Computed values

1. C10H4Sb2S2 (P21/c): r²SCAN+D3(BJ) mean distance from the Sb site to its 2 nearest neighbours 2.090 Å
2. Ba3Sr3Pb2SbGe3 (C2): r²SCAN mean distance from the Sb site to its 2 nearest neighbours 2.884 Å